Calculated properties

crystal	space group	case	experiment	method	result
Li2Se2AsPS2	Pm	SL with (m, n) = (2, 2)	-	GGA-PBEsol	mean atomic volume 19 Å³/atom
Fe3Si	Pm-3n	-	Fe3Si (Fm-3m): density 7.24 g/cm³ (X-ray)	GGA-PBEsol	lattice parameter a 4.439 Å; theoretical density 7.425 g/cm3; mean nearest-neighbour distance 2.285 Å; average distance between Si and its 12 nearest neighbours 2.482 Å
ordered K0.5Na0.5CuSe	P-3m1	-	-	TASK	theoretical band gap Eg 1.4 eV
AuCuNi4	P-3m1	SL with (m, n) = (1, 1)	-	r2SCAN+SOC	average DOS within approximately ±0.4 eV of the Fermi level 0.901 states/eV per atom; largest atomic spin magnetic moment 0.754 Bohr magnetons; maximum absolute site-resolved orbital moment m_orb 0.053 Bohr magnetons